DFT results

Within rev-vdW-DF2, Bi3SbSe2Te4 [Pm] (-1% biaxial strain in the (010) plane) is found to have an atomic volume of 31.9 A^3/atom.